Task: estimate the PBEsol result for a (11-20)-oriented surface of Zr2GaN (space group R3m, rhombohedral) (8.1 Å film).
Answer: surface energy per unit area 2.0 J/m^2